- Cs3HSe2O8 [C2/m], P at the O position (site 2 of 3), 3.12% P doping: HSE06 computed max. energy gap near EF 2.729 eV, computed highest occupied to lowest unoccupied eigenvalue gap 2.729 eV, total spin moment per cell 1 Bohr magnetons, largest local spin magnetic moment μ_spin 0.137 Bohr magnetons
- CsRbCd2SbAs [P1]: vdW-DF2 density of states N(E) averaged over approximately EF ± 0.4 eV 0.112 states/eV per atom